| formula | space group | system | method | Ru isomer shift relative to Ru metal [mm/s] | ruthenium nuclear quadrupole coupling e²Qq [mm/s] | electric field gradient V_zz at Ru [×10²¹ V/m²] | ruthenium electric field gradient (EFG) asymmetry parameter |
|---|---|---|---|---|---|---|---|
| triclinic RbMnRu₂O₈ | P1̄ | 99Ru Mössbauer parameters | r²SCAN | 0.39 | 0.52 | 6.77 | 0.58 |